{"formula": "LuOAt", "sg": "P4/nmm", "xc": "HSE06+D3", "volume [Å³/atom]": 22.8}
{"formula": "TlCu5Se3", "sg": "P21/m", "xc": "DFT-r2SCAN", "net moment [μB/atom]": 0.00}
{"formula": "monoclinic InZr2SbO8", "sg": "C2/m", "xc": "DFT-r2SCAN", "density [g/cm³]": 6.02, "energy above competing phases [meV/atom]": 32, "cohesive energy [eV/atom]": 5.95}
{"formula": "ZrGe2", "sg": "Cmcm", "case": "interstitial H", "xc": "DFT-r2SCAN", "binding energy of one added H atom [eV]": -1.05, "volume that one added H atom takes up [Å³]": 4.8, "change of the cell's net moment with one H atom added [μB]": 0.00}